DFT results

At the r2SCAN+rVV10 level, trigonal Co2PdBi (#143) (remark: the magnetic order is undecided) shows a largest atomic moment of 1.96 μB, a magnetisation of 0.62 T, a size of the spin polarisation at Fermi level of 35 % and a lead of parallel spins over the best other order of 0.0 meV per magnetic atom.

At the the RPA on formation and cohesion (on r2SCAN's orbitals) level, rhombohedral Li2Sc3AsS4 (#166) shows a cohesive energy by the RPA of 4.67 eV per atom.

At the r²SCAN level, cubic Ti8ReFe7 (#221) shows a shear modulus of 113 GPa and a Young's modulus of 287 GPa.

According to r2SCAN+U, the (0001) rhombohedral BeMnO3 surface (#148) has a surface energy of 0.17 J/m2.